With r²SCAN, we obtain for a silver-for-copper substitution in copper titanium telluride (CuTi2Te4) (I41/amd, #141) (1 in every 4 substituted) a N(E) within ~0.4 eV of EF of 0.514 states/eV per atom, a spin polarisation in the vicinity of the Fermi level of 72.50 %, a total spin magnetic moment of the cell of 4.132 Bohr magnetons and a largest atomic spin magnetic moment of 0.622 Bohr magnetons.